{"compound": "monoclinic HfO2", "space_group": "P21/c", "system": "interstitial B, net spin 1 μB at charge +2 and 0 μB at charge +1, in a metastable form at charge +1", "method": "DD-r2SCAN", "remark": "one charge is never the lowest (negative U); such values missed their lab check", "Franck–Condon energy E_FC in final charge state +2, from the ground-state geometry of initial charge state +1 [eV]": 1.60, "S (q = +2, from the q = +1 geometry)": 45, "energy of the effective phonon mode at charge +2, 1D configuration coordinate for the +2/+1 transition [meV]": 32, "Franck–Condon energy E_FC in final charge state +1, from the ground-state geometry of initial charge state +2 [eV]": 1.47, "S (q = +1, from the q = +2 geometry)": 38, "energy of the effective phonon mode at charge +1, 1D configuration coordinate for the +2/+1 transition [meV]": 34}